We ran r2SCAN meta-GGA on rhombohedral PbMoF6 (space group R-3m) and found that its volume is 13.8 Å3/atom.

When tetragonal TaPd6Bi (space group P4/mmm) is calculated with WC, the density of states N(E) averaged over approximately EF ± 0.2 eV is 0.655 states/eV per atom.